Simulation summary

Crystal  Symmetry  Method  Result
AgGaTe2 (silver gallium telluride)  I-42d  HSE06  ΔE for the lowest-energy site swap of two unlike atoms 1.18 eV
intermetallic MnPt7  Fm-3m  r²SCAN  magnetization M 0.00 μB/atom
scandium titanium nitride ScTi4N5  Immm  r²SCAN  magnetization M 0.00 μB/atom
cadmium beryllium selenide CdBeSe2  Pna21  r2SCAN+rVV10  ΔH_f -0.81 eV/atom